* Ge [Fd3̄m], ordered alloy with arsenic at a site fraction x = 1/16 on the germanium sublattice, charge-neutral Ge₁₅As cell with F4̄3m symmetry, sheared on the (111) plane in the [112̄] direction, remaining stresses relaxed to zero: HSE06 on r2SCAN geometries (remark: not checked against measurements; a rough estimate, from a coarse k-mesh; earlier instabilities weren't tested) τ_ideal (est. at r2SCAN γ_peak) 6.03 GPa